Compound	Symmetry	Case	Functional	Result	experiment
Mo₂O₃	R-3c	-	DFT (r2SCAN)	κ-weighted median phonon MFP (r2SCAN, BTE, 300 K) 72.9 nm; relative weight of four-phonon processes in the scattering of heat-conducting phonons at room temperature (r2SCAN Boltzmann transport) 1.0 %	-
Cs₂AgBiCl₆ double perovskite	-	-	strained cells' levels (r²SCAN, without spin-orbit coupling)	electron deformation potential 2.7 eV	-
TiV₂O₄	C2/m	-	DFT (r2SCAN)	density 4.93 g/cm^3; decomposition energy (negative if stable) 40 meV atom⁻¹; cohesion energy 6.37 eV per atom	-
NbGe₂	P6₂22	-	DFT (r2SCAN)	calculated bandgap energy 0.00 eV	band gap 0 eV (CrSi2 type, metallic, no gap)
La₄Zn₃O₉	Pnma	-	r²SCAN0, of the electrons alone, at long wavelengths	linear birefringence 0.064; refr. index 2.014	-
Fe₃RhAs₈	P2/m	-	DFT (r2SCAN)	E_f -0.23 eV per atom	-
HoCoGe	Pnma	-	DFT (r2SCAN)	E_f -0.66 eV per atom	-
Gd3ScO6	Cmc21	-	HSE06, on the structure from r²SCAN+rVV10, of the electrons alone, at long wavelengths	linear birefringence 0.046; refr. index 1.994	-
L12 TiIr₃ (110)	Pm-3m	-	DFT (r2SCAN)	surface energy γ 3.01 J m-2	-
Li4Sn3V5O16	P1	-	hybrid DFT (HSE06)	calculated direct gap E_g^dir 1.84 eV	-
Zn₃Zr₂O₇	Cmc2₁	-	DFT (r2SCAN)	density 5.93 g/cm^3; decomposition energy (negative if stable) 116 meV atom⁻¹; cohesion energy 5.55 eV per atom	-
Nb₃Mo₃Al₂	R32	-	DFT (r2SCAN)	r2SCAN square-wire resistivity ρ (w = 8 nm, T = 300 K, any SOC correction included) 134.9 μΩ·cm; Drude relaxation time at room temperature (r2SCAN, with any spin-orbit correction) 4.5 fs; electrical resistivity due to phonon scattering at 77 K in the Ziman approximation, using r2SCAN with any correction for spin-orbit interaction 17.08 μΩ·cm; plasma energy ħω_p calculated with r2SCAN, including any SOC shift 3.03 eV; d ln ρ_e-ph/dT at room temperature (r2SCAN, SOC-corrected where applicable) 0.366 % per K; ρ_max/ρ_min over crystal directions 1.01	-
Tl₂Ag₂HfTe₄	C2/m	-	hybrid DFT (HSE06)	calculated bandgap energy 0.70 eV	-
chalcopyrite ZnSiP₂ (110)	I-42d	-	DFT (r2SCAN)	ionisation energy 5.79 eV	-
Sc4PtAl	F-43m	compare: mixture	DFT (LDA)	V_0 (LDA) 19.99 Å^3/atom; formation energy in the local density approximation -0.659 eV per atom; maximum atomic moment m_max within the LDA 0.00 Bohr magnetons	-
MgHg2Cd2Te5	I-4m2	-	Meep, on r²SCAN with the gap of HSE06	WGP extinction ratio at λ = 193 nm 25.0 dB; WGP transmittance T at λ = 193 nm 29 %	-